trigonal LaCrTeO6 [P-31c] was studied in r2SCAN+U, where its frequency of the highest phonon mode equals 730 cm^-1, its average phonon frequency equals 381 cm^-1, its Debye temp. (from avg. phonon frequency) equals 731 K, its width of the largest phonon bandgap equals 66 cm^-1, its zero-point energy (ZPE) equals 70.9 meV per atom and its constant-volume specific heat capacity at 298 K equals 0.400 kJ/(kg K).
beta-LaB5O9 was studied in DFT (r2SCAN), where its frequency of the highest phonon mode equals 1488 cm^-1, its ωLO,max at Γ equals 1488 cm^-1, its average phonon frequency equals 651 cm^-1, its Debye temp. (from avg. phonon frequency) equals 1250 K, its width of the largest phonon bandgap equals 113 cm^-1 and its zero-point energy (ZPE) equals 121.1 meV per atom.
NaPdPS4 [I4/mcm] was studied in DFT (r2SCAN), where its frequency of the highest phonon mode equals 612 cm^-1, its ωLO,max at Γ equals 612 cm^-1, its average phonon frequency equals 240 cm^-1, its Debye temp. (from avg. phonon frequency) equals 460 K, its width of the largest phonon bandgap equals 116 cm^-1 and its zero-point energy (ZPE) equals 44.6 meV per atom.
Within DFT (r2SCAN), delta′-Ti2N is found to have a frequency of the highest phonon mode of 634 cm^-1, an average phonon frequency of 363 cm^-1, a Debye temp. (from avg. phonon frequency) of 697 K, a width of the largest phonon bandgap of 174 cm^-1, a zero-point energy (ZPE) of 67.5 meV per atom and a constant-volume specific heat capacity at 298 K of 0.520 kJ/(kg K).
cubic Ca3Mn2V3O12 [Ia-3d] was studied in r2SCAN+U (remark: has imaginary modes; may be too low, without LO-TO splitting), where its frequency of the highest phonon mode equals 854 cm^-1.
BaGa2SiSe6 [P1] was studied in r2SCAN+rVV10, where its frequency of the highest phonon mode equals 448 cm^-1, its ωLO,max at Γ equals 446 cm^-1, its average phonon frequency equals 166 cm^-1, its Debye temp. (from avg. phonon frequency) equals 319 K, its width of the largest phonon bandgap equals 125 cm^-1 and its zero-point energy (ZPE) equals 30.9 meV per atom.
Within r2SCAN+rVV10, orthorhombic Sr3GeO [Pnma] is found to have a frequency of the highest phonon mode of 371 cm^-1, an average phonon frequency of 153 cm^-1, a Debye temp. (from avg. phonon frequency) of 294 K, a width of the largest phonon bandgap of 42 cm^-1, a zero-point energy (ZPE) of 28.5 meV per atom and a constant-volume specific heat capacity at 298 K of 0.335 kJ/(kg K).
monoclinic FeCO3 [C2/c] was studied in r2SCAN+U, where its frequency of the highest phonon mode equals 1559 cm^-1, its ωLO,max at Γ equals 1559 cm^-1, its average phonon frequency equals 557 cm^-1, its Debye temp. (from avg. phonon frequency) equals 1068 K, its width of the largest phonon bandgap equals 276 cm^-1 and its zero-point energy (ZPE) equals 103.6 meV per atom.